Simulation summary

According to r²SCAN+rVV10, the reaction O-H* + ZrCp(NMe2)3 → O-Zr(C5H5)(NMe2)2* + HNMe2 (first ligand exchange) on α-cristobalite SiO2(101) with 4.9 single silanols per nm² (1.63 nm² cell) has a length of the new Zr-O bond in the product of 2.03 Å.
At the ωB97M(2)//PBE0-D3(BJ) level, the gas-phase reaction [SnCl2]2 → 2 SnCl2 shows a dissociation enthalpy at 298 K of 106.9 kJ/mol.
According to CCSD(T)//ωB97X-D3(BJ), the gas-phase DI channel e⁻ + BH3(CO) → 2e⁻ + BH2(CO)⁺ + H (remark: not checked against measurements) has a thermochemical threshold energy at 0 K of 11.79 eV.
According to r²SCAN+rVV10, an S atom (in CH3O3S, which has no bond to the surface; bonded to 3 O and C; accepting an H bond from N) of reacted MeSO3H (split into CH3O3S (with no bond to the surface) and H (on N)) on β-Si3N4(0001) with 6.0 NH2 and 6.0 NH per nm² (coverage 0.67 per nm²) (remark: other products may be lower) has a shortest bond length S-O of 1.46 Å, a longest bond length S-O of 1.48 Å, a bond length S-C of 1.77 Å, a hydrogen-bond length from H to its acceptor (accepted from N) of 2.55 Å and a height above the adsorbate-free surface's top heavy atom of 2.0 Å.
At the LAK on r²SCAN geometries level, an In atom (bonded to 6 O; 2.59 Å from the defect) at interstitial H (charge +1; as a hydroxyl; nearest metals Ga at 2.3 Å, In at 2.6 Å, Ga at 2.6 Å, Zn at 2.7 Å and Ga at 2.9 Å) in a-InGaZnO4 (remark: such values missed their lab check, which had only other elements; a learned potential made the glass) shows a quadrupole coupling C_Q of ¹¹⁵In of 171 MHz.
According to HSE06 + transition-state theory with a kT/h prefactor, a Si dangling bond (backed by two Si and one O) near the interface of Al2O3 on Si(001) (0.6 Å into the Si from interface 2, the lower (001) face of Si against Al2O3, total charge 0, reaction: Si• + H2O → Si-OH + H) (remark: one path at one site in one model; the molecule starts bonded to another atom; a route with other bond changes is lower; the released atom ends up bonded, not free; an end point may not be fully relaxed; not checked against measurements) has a log10 of the zero-point-corrected forward rate per second (at 125 °C) of -5.4 and a log10 of the zero-point-corrected forward rate per second (at 400 °C) of 2.3.
According to ωB97M-V//ωB97X-D3(BJ), OH neutral loss (TeO2(OH)⁻ → TeO2⁻, gas phase) (remark: not checked against measurements) has a dissociation energy at 0 K of 3.33 eV.
According to TASK on r²SCAN geometries, W-doped InGaZnO4 (R3m, 11.1% of Ga sites substituted, 1.4×10²¹ cm⁻³) (ordered uncharged dopants of point symmetry m, crystal with separate gallium and zinc layers, r2SCAN-optimized lattice of the undoped material, spin-orbit effects ignored) (remark: not checked against measurements; another form is close in energy, and other methods may prefer it) has a magnetic moment per dopant of 2.03 μB, a magnetic moment on W of 1.64 μB and a magnetic moment on W's neighbors of 0.06 μB.
At the harmonic transition-state theory on optB88-vdW//rev-vdW-DF2 level, the reaction SiClOCH(CH2N(CH3)2)(CH3)* → SiOCH(CH2N(CH3)2)(CH3)* + Cl* on Ni-terminated δ-Ni2Si(100) (axes b < a < c) (remark: the same calculation in rev-vdW-DF2 missed its lab check on barriers; the barrier may be far too high, as the path may not begin at the reactant's lowest pose) shows a log10 of the forward rate constant in s⁻¹ (200 °C) of 7.0, a log10 of the forward rate constant in s⁻¹ (300 °C) of 8.0, a log10 of the forward rate constant in s⁻¹ (400 °C) of 8.7 and a log10 of the backward rate constant in s⁻¹ (300 °C, per site at unit coverages) of 9.6.
According to RPBE, Ru on Ni's site in Ni [Fm-3m] (remark: this method missed its lab check) has a change in formation energy at a hydrostatic volume change of -1.5% of 66 meV, a change in formation energy at a hydrostatic volume change of +1.5% of -61 meV, a change in formation energy at -2% biaxial strain in the (111) plane of 143 meV, a change in formation energy at +2% biaxial strain in the (111) plane of -101 meV, a change in formation energy at -1% strain under uniaxial stress along [100] of 13 meV and a change in formation energy at +1% strain under uniaxial stress along [100] of -11 meV.
At the PBE0-D3(BJ) level, gaseous Zn(vinyl)2 shows a Zn-C distance (centre to ligand) of 1.910 Å, an intrinsic atomic orbital charge on the central Zn of 1.20 e and a Bader charge on the central Zn of 0.86 e.
According to r2SCAN meta-GGA, Sb_N in GaN (spin-polarized, total moment 2 μB at charge state +2 and 1 μB at charge state +1) (remark: the spin is unsure) has a mass-weighted displacement ΔQ between the charge states (+2/+1) of 1.53 amu^½ Å and a largest displacement of an atom between the charge states (+2/+1) of 0.08 Å.
According to HSE06 ΔSCF on r²SCAN geometries, a Ga atom (with a share of the trapped electrons; neighbours O at 1.89, 1.97 and 2.01 Å; nearest metal Zn at 2.45 Å; 1.55 Å from the defect) at an O vacancy (charge 0; the missing O was bonded to 1 Ga and 3 Zn; nearest metals Zn at 1.5 Å, Ga at 1.6 Å, Zn at 2.2 Å, Zn at 2.6 Å and Zn at 2.8 Å) in amorphous InGaZnO_x (In/Ga/Zn molar ratio 1/1/4) (remark: not checked against measurements; a learned potential made the glass; includes a lasting rearrangement of the glass) has a core-level Ga 2p binding-energy shift (relative to its element's mean in the defect-free film) of -0.28 eV.
At the transition-state theory on optB88-vdW//r²SCAN+rVV10 level, bis(ethylcyclopentadienyl)ruthenium adsorbed on a full inhibitor layer of (dimethylamino)trimethylsilane (bound by SiMe3(NMe2) + H* → SiC3H9* + C2H7N; 3.4 per nm²), less one molecule per cell, on amorphous TiO2 with 4.1 OH per 100 Å² of surface (lateral cell area 1.46 nm², under 10 Pa of gas) (remark: not checked against measurements; one patch of a glass that a learned potential made; with estimated vibrations) shows a log10 of the equilibrium fractional coverage by the intact molecule, ignoring reactions (250 °C) of -3.5.
According to HSE06 hybrid DFT, Mo_i in corundum-type Ga2O3 (remark: this charge state isn't settled) has a distance from the Mo atom to its nearest neighbour, O (charge +2) of 2.09 Å.
At the r2SCAN meta-GGA level, O vacancy in the vicinity of the a-InGaZn4O7/a-Al2O3 interface (0.2 Å into the amorphous Al2O3 from interface 1, total charge +2, reaction: H in the O vacancy + H on a nearby anion → the vacancy + H2) (remark: one path at one site in one model; not checked against measurements) shows a forward barrier of 1.43 eV, a reverse barrier of 0.24 eV and a reaction energy (final less initial state) of 1.19 eV.
At the B2GP-PLYP-D3(BJ)//ωB97X-D3(BJ) level, the gas-phase dissociative electron attachment e⁻ + AlMe2Br → AlMe2 + Br⁻ (remark: not checked against measurements) shows a thermochemical threshold energy at 0 K of 1.31 eV.
According to rev-vdW-DF2, (CH3)3CN on the (321) surface of molybdenum (remark: this method missed its lab check) has a formation energy (against CH4(g), NH3(g) and H2(g)) of 0.82 eV.
At the transition-state theory on r²SCAN+rVV10 level, a single Zn adatom on the Zn(0001) surface (remark: this method missed its lab check on barriers; only a scale, as the barrier is under 3 kT) shows a rate per path of hopping in the easiest direction (25 °C) of 4.4e+11 s⁻¹, a rate per path of hopping in the easiest direction (100 °C) of 4.7e+11 s⁻¹, a rate per path of hopping in the easiest direction (250 °C) of 5.1e+11 s⁻¹ and a rate per path of hopping in the easiest direction (400 °C) of 5.4e+11 s⁻¹.
According to HSE06 hybrid DFT, a Si dangling bond (backed by three Si, a centre of the Pb family) near the interface of SiO2/Si(111) (depth in Si = 0.8 Å, relative to interface 2) (remark: one site in one model; this method failed its lab check) has a transition level above valence band of amorphous SiO2 (0/-1) of 4.61 eV and a transition level below conduction band of amorphous SiO2 (0/-1) of 2.87 eV.
At the r2SCAN meta-GGA level, O vacancy in the vicinity of the a-In3GaZn2O8/a-Al2O3 interface (2.1 Å into the amorphous Al2O3 from interface 2, total charge +2, reaction: H in the O vacancy + H on a nearby anion → the vacancy + H2) (remark: one path at one site in one model; not checked against measurements) shows a reverse barrier of 0.60 eV.
At the r²SCAN+rVV10 level, an inhibitor layer of bis(dimethylamino)dimethylsilane (bound by SiMe2(NMe2)2 → SiC4H12N* + C2H6N*) on clean C54-TiSi2(001) surface (1.57 nm² surface unit cell, packing density 0.6 molecules/nm²) (remark: the slab has a lower form) shows a work function of 3.25 eV.
According to scalar-relativistic r²SCAN, an isolated Li⁰–Lu⁰ atom pair (lowest electronic state found, head-on collision, vs. center-of-mass energy) (remark: not checked against measurements) has a distance of closest approach (at 1000 eV) of 0.3437 Å and a distance of closest approach (at 3000 eV) of 0.2168 Å.
According to transition-state theory on optB88-vdW//r²SCAN+rVV10, (cyclopentadienyl)trimethoxohafnium adsorbed on amorphous Ta2O5 with 4.7 OH per 100 Å² of surface (lateral cell area 1.27 nm², under 10 Pa of gas) (remark: not checked against measurements; includes a rearrangement of the surface; one patch of a glass that a learned potential made; the slab has a lower form) has a log10 of the equilibrium fractional coverage by the intact molecule, ignoring reactions (250 °C) of -0.9.